DFT results

[PBEsol+D3] triclinic calcium zinc arsenide (Ca2Zn2As3) (P-1, no. 2), neutral V_Ca (6-fold site), 28-atom cell, from the pure elements (remark: doubtful: it includes the strain energy of another functional's geometry): E_f = 4.17 eV
[rVV10] orthorhombic Te2SeO7 (Pmn21, no. 31), ultrathin sheet, 2 layers: computed minimum vertical band gap = 3.052 eV
[MS0] A15 Cr3Pt (Pm-3n, no. 223), Re_Pt, 12.5% Re: density of states N(E) averaged over approximately EF ± 0.4 eV = 1.220 states/eV per atom
[r2SCAN+D3(BJ)-ATM] (100)-oriented monoclinic IrSbAs surface (P21/c, no. 14), 11.6 Å film: E_vac − E_CBM = 4.86 eV